DFT (r2SCAN) run on Ge₂La₃Ni (Pnma) finished: La-5d N(EF) per eV per La atom = 0.42, La-4f N(EF) per eV per La atom = 0.041, Ni-3d N(EF) per eV per Ni atom = 0.20, Ge-4s N(EF) per eV per Ge atom = 0.008, Ge-4p N(EF) per eV per Ge atom = 0.19
DFT (r2SCAN) run on FeGa₂Hf₃Zr₃ (P6̄2m) finished: Hf-5d N(EF) per eV per Hf atom = 1.15, Zr-4d N(EF) per eV per Zr atom = 0.83, Fe-3d N(EF) per eV per Fe atom = 0.78, Ga-4s N(EF) per eV per Ga atom = 0.019, Ga-4p N(EF) per eV per Ga atom = 0.27
DFT (r2SCAN) run on AsLa₂P₃Pt₄ (P4̄m2) finished: La-5d N(EF) per eV per La atom = 0.21, La-4f N(EF) per eV per La atom = 0.061, Pt-5d N(EF) per eV per Pt atom = 0.21, As-4s N(EF) per eV per As atom = 0.017, As-4p N(EF) per eV per As atom = 0.16, P-3p N(EF) per eV per P atom = 0.22
DFT (r2SCAN) run on Am₂Mn₃S₁₂Sb₄ (C2/m) finished: Mn-3d N(EF) per eV per Mn atom = 0.19, Am-6d N(EF) per eV per Am atom = 0.081, Am-5f N(EF) per eV per Am atom = 2.84, Sb-5s N(EF) per eV per Sb atom = 0.034, Sb-5p N(EF) per eV per Sb atom = 0.038, S-3p N(EF) per eV per S atom = 0.19
r2SCAN+rVV10 run on Bi₂Ca₃In₃Sn (P6̄2m) finished: Bi-6p N(EF) per eV per Bi atom = 0.25
DFT (r2SCAN) run on MnPRu (P2₁/c) finished: Mn-3d N(EF) per eV per Mn atom = 0.68, Ru-4d N(EF) per eV per Ru atom = 0.85, P-3p N(EF) per eV per P atom = 0.17
DFT (r2SCAN) run on AlHfMg₁₄ (Amm2) finished: Hf-5d N(EF) per eV per Hf atom = 1.57, Al-3p N(EF) per eV per Al atom = 0.33
DFT (r2SCAN) run on AlLi₂Pt₂Zn₃ (P4̄m2) finished: Pt-5d N(EF) per eV per Pt atom = 0.20, Zn-3d N(EF) per eV per Zn atom = 0.008, Al-3p N(EF) per eV per Al atom = 0.50